compound	space group	case	experimental value	method	remark	result
CoIn2	Fddd, no. 70	-	-	PBEsol+DMFT	-	largest local d moment surviving at long times in the paramagnet 0.362 μB; largest instantaneous d-electron local moment 1.423 μB; m*/m_band 1.509
Rb2PdBr4Cl2	I4/mmm, no. 139	-	-	hybrid DFT (HSE06)	-	computed Eg (direct) 1.770 eV
tetragonal H6PNO4	-	Si substitutional on P, 1 of 4 replaced	-	DFT (r2SCAN)	doubtful: the cell's symmetry or starting geometry may have kept it from a lower structure	ΔE_sub 1.2 eV
ZrTiCu	Cm, no. 8	-	-	DFT (PBEsol)	-	electronic DOS in a window of about ±0.4 eV centered on the Fermi energy 0.793 states/eV per atom
U2SbN2 (11-20)	P-3m1, no. 164	3.8 Å thick layer	-	hybrid DFT (HSE06)	-	largest local spin magnetic moment μ_spin 1.425 μB
Ta2NbGa2 (100)	P4/mbm, no. 127	3.4 Å thick layer	-	WC	-	electronic DOS in a window of about ±0.2 eV centered on the Fermi energy 0.948 states/eV per atom
MgLaPt2Al2	P-3m1	-	-	DFT (r2SCAN)	-	V/N 20 A^3/atom
zircon-type hafnium silicate	-	-	HfSiO4 (amorphous): band gap = 6.0 eV	DFT (r2SCAN)	-	computed band gap 6.0 eV
Rb2VMnF6	Fm-3m, no. 225	Zr substitutional on vanadium, 1 of 4 replaced	-	PBEsol+DMFT	-	largest local d moment surviving at long times in the paramagnet 4.929 μB; largest instantaneous d-electron local moment 4.936 μB
InCu3O2	Ibam	Cd substituting for In, 16.7% Cd	-	OFR2	-	electronic DOS in a window of about ±0.4 eV centered on the Fermi energy 0.211 states/eV per atom
RhAl8 (100)	I4/mmm, no. 139	4.2 Å thick layer	-	hybrid DFT (HSE06)	doubtful	electronic DOS in a window of about ±0.2 eV centered on the Fermi energy 0.371 states/eV per atom
ordered Ba0.25Sr0.75S	Cmmm, no. 65	neutral antisite Ba on the Sr sublattice (site 2 of 2), relative to the pure elements, supercell of 48 atoms	-	r2SCAN+D3(BJ)-ATM	-	formation enthalpy 0.1 eV
CuN3C3H4Cl	P-1, no. 2	neutral C self-interstitial, 24-atom supercell	-	r2SCAN+D3(BJ)	-	total spin moment ms of the cell 2 μB
HfTiCrIr	I4/mmm, no. 139	-	-	DFT (PBEsol)	-	Voigt-Reuss-Hill Poisson ratio ν_VRH 0.312; longitudinal acoustic velocity (polycrystalline average) 4.742 km s⁻¹; polycrystalline transverse sound velocity 2.481 km s⁻¹; Debye temperature (elastic) 333.7 K
B2 ruthenium aluminide	-	In substitutional on Ru, 1 of 16 replaced	-	mBEEF	-	ΔE_sub 1.0 eV
Pb2SnS3 (100)	Imm2, no. 44	8.3 Å thick layer	-	sX-LDA	-	computed band gap 1.4 eV